Simulation summary

CsSnBr3 in I4/mcm, in the unit cell of CsPbBr3 | SCAN+rVV10 | calculated electronic band gap 0.88 eV
SC16 GaAs in Pa-3 | MS-PBEl | calculated electronic band gap 0.00 eV; vs experiment: GaAs (phase not stated): band gap = 1.43 eV (near room temperature)
CdIn2PbCl6 in R3 | HSE | calculated electronic band gap 3.54 eV
PtAu3 in C2/m, (001) in-plane biaxial strain of -1.2% | r²SCAN | calculated electronic band gap 0.00 eV
Gd3AlC in Pm-3m, (001) in-plane biaxial strain of -2.4% | HSE | calculated electronic band gap 0.00 eV
IrSbS in P213, in the unit cell of CoSbS | DD-r²SCANH | calculated electronic band gap 1.86 eV
CuGaI4 in C2 | HSE | calculated electronic band gap 3.19 eV
HfAg in P4/nmm | optB88-vdW | calculated electronic band gap 0.00 eV
CoZrF6 in R-3, under 3 GPa | HSE | calculated electronic band gap 5.03 eV
Au2AgCu in P4/mmm | HSE12s | calculated electronic band gap 0.00 eV
Ga5N2PAs2 in Cm | LDA | calculated electronic band gap 0.00 eV
GaAl3BAs5 in R3m, (0001) in-plane biaxial strain of -2.25% | HSE | calculated electronic band gap 1.05 eV
Pb2MgSn3Se6 in C2/m | r²SCAN | calculated electronic band gap 0.62 eV
Bi4Sb2S3 in P-3m1, +2.25% biaxial strain in the (0001) plane | HSE06+D3 | calculated electronic band gap 0.72 eV
MgSe in P42/mnm | HSE | calculated electronic band gap 3.64 eV; vs experiment: MgSe (zincblende, F-43m): band gap = 4.0 eV
CaAgSeBr in R-3m | HSE06+D3 | calculated electronic band gap 2.64 eV
CsCaP in P4/nmm, (001) in-plane biaxial strain of +0.5% | SCAN0 | calculated electronic band gap 3.15 eV
Lu2Ga in I4/mmm, on the lattice of Y2Ga | GGA-PBEsol | calculated electronic band gap 0.00 eV
TaTiGe2 in P2/m | HSE | calculated electronic band gap 0.00 eV
TiPtGe in P63/mmc | GGA-PBEsol | calculated electronic band gap 0.00 eV
PtAgGa6 in P-6m2 | HSE | calculated electronic band gap 0.00 eV
V2Co3Ni in Cmmm | r²SCAN+rVV10 | calculated electronic band gap 0.00 eV
CuAl7 in Fmmm, in the unit cell of AgAl7 | r²SCAN+SOC | calculated electronic band gap 0.00 eV
AlP in Cmc21 | r²SCAN-L | calculated electronic band gap 2.22 eV; vs experiment: AlP (phase not stated): band gap = 2.5 eV (at 0 or 4 K)
AlGeO3 in P-31m, under 5 GPa | GW (G0W0@r²SCAN) | calculated electronic band gap 6.66 eV
CsAcS2 in P63/mmc | DD-r²SCANH | calculated electronic band gap 4.58 eV
LaRhAl4Si2 in P4/mmm, in the unit cell of SrRhAl4Si2 | SG4 | calculated electronic band gap 0.00 eV
NiAlGe in F-43m, at 8 GPa | N12 | calculated electronic band gap 0.00 eV
ZnN6 in C2, ε_[100] = +1%, uniaxial | DD-RSH-CAM | calculated electronic band gap 7.02 eV
CaGeP2O8 in C2/m, in the unit cell of CaSnP2O8 | r²SCAN | calculated electronic band gap 4.34 eV
Zn5Cu4 in I4/mmm, under 16 GPa | HSE | calculated electronic band gap 0.00 eV
IO2F in Cc | HSE06+D3(BJ) (remark: doubtful: it relaxed to a cell whose proportions differ from the given one's by over 8%) | calculated electronic band gap 4.49 eV